According to HSE06 on r²SCAN geometries, an O atom (bonded to 4 Zn; 3.21 Å from the defect) at an O vacancy holding two H (charge +2; as one H on metal and a hydroxyl; the missing O was bonded to 1 Ga and 3 Zn; nearest metals Ga at 1.8 Å, Zn at 1.9 Å, Zn at 2.5 Å, Ga at 3.2 Å and Zn at 3.2 Å) in a-Ga-Zn-O (cation ratio Ga:Zn = 1:5) (remark: such values missed their lab check; a learned potential made the glass) has a ¹⁷O NMR quadrupolar coupling parameter C_Q of -0.99 MHz.
According to r2SCAN, an O atom (bonded to 3 Ga; 2.71 Å from the defect) at an O vacancy with one H 4.0 Å away (charge +1; as H on metal; the missing O was bonded to 3 Ga; the metals nearest to the vacant site are Ga at 1.7 Å, Ga at 2.1 Å, Ga at 2.4 Å, Ga at 3.0 Å and Ga at 3.4 Å) in a-Ga-Zn-O (cation ratio Ga:Zn = 5:1) (remark: such values missed their lab check; a learned potential made the glass; includes a lasting rearrangement of the glass) has a ¹⁷O NMR quadrupolar coupling parameter C_Q of 5.49 MHz and an asymmetry parameter η of the electric field gradient tensor of 0.23.